Simulation summary

compound; case; theory; remark; result
α-cristobalite SiO₂(101) surface with 4.9 OCH₃ groups per nm²; reaction MoCl5 → MoCl4* + Cl* (opening one of the surface's Si-O bonds), 1.63 nm² supercell; r²SCAN+rVV10; "this method missed its lab check on barriers; a lower path may exist"; "transition-state energy relative to the adsorbed state 2.95 eV; transition-state level, with the zero of energy at the separated reactants 2.13 eV"
clean TiN(100); "reaction Mo(cht)(CO)3 → Mo(cht)(CO)2* + CO* (Mo(cht)(CO)3 = tricarbonyl(cycloheptatriene)molybdenum) at a full inhibitor layer of pyridine (bound by pyridine → C5H4N* + ½ H2; 4.5 per nm²), 1.78 nm² supercell"; r²SCAN+rVV10; "not checked against measurements; from a constrained structure, not a true saddle; its electronic state is in doubt"; transition-state energy relative to the adsorbed state 6.64 eV